First-principles data

PbCo2SbO6 (R3, no. 146) | HSE06 | computed least direct gap 3.60 eV | computed band gap with spin-orbit coupling 3.48 eV
potassium arsenide K4As3 (Cmcm, no. 63) | r2SCAN+rVV10 | computed least direct gap 0.21 eV
strontium cadmium bismuth hydride SrCdBiH (P4/nmm, no. 129) | r2SCAN | computed least direct gap 0.76 eV | computed band gap with spin-orbit coupling 0.19 eV
strontium bismuth selenide SrBi2Se4 (R-3m, no. 166) | GW (G0W0 from r2SCAN) | computed least direct gap 1.35 eV | quasiparticle weight at valence top 0.76 | quasiparticle weight at conduction bottom 0.79 | computed band gap with spin-orbit coupling 0.72 eV | computed least direct gap with spin-orbit coupling 0.72 eV
bismuth platinum gallium oxide BiPtGaO6 (P-31c, no. 163) | HSE06 | computed least direct gap 0.61 eV | computed band gap with spin-orbit coupling 0.13 eV | computed least direct gap with spin-orbit coupling 0.45 eV
Na3Fe2(PO4)3 (C2/c, no. 15) | r2SCAN+U | computed least direct gap 2.79 eV
RbMnCl3·2H2O (P-1) | HSE06 | computed least direct gap 5.33 eV
sodium lithium indium bromide NaLi2InBr6 (R3, no. 146) | HSE06 | computed least direct gap 3.88 eV | computed band gap with spin-orbit coupling 3.71 eV | computed least direct gap with spin-orbit coupling 3.72 eV
bismuth indium oxide BiInO3 (Pnma, no. 62) | GW (G0W0 from r2SCAN) | computed least direct gap 4.00 eV | quasiparticle weight at valence top 0.77 | quasiparticle weight at conduction bottom 0.83 | computed band gap with spin-orbit coupling 3.59 eV | computed least direct gap with spin-orbit coupling 3.71 eV
defect chalcopyrite ZnGa2Te4 (I-4) | HSE06 | computed least direct gap 1.99 eV | computed band gap with spin-orbit coupling 1.49 eV | computed least direct gap with spin-orbit coupling 1.68 eV [experiment: band gap = 1.35 eV (defect chalcopyrite, 298 K, structure uncertain), band gap = 1.35 eV (defect chalcopyrite, 298 K)]
LiAgIrF6 (C2/c) | HSE06 | computed least direct gap 1.64 eV
C9H11CdCl2NO6 (P-1, no. 2) | HSE06 | computed least direct gap 4.27 eV | computed band gap with spin-orbit coupling 4.24 eV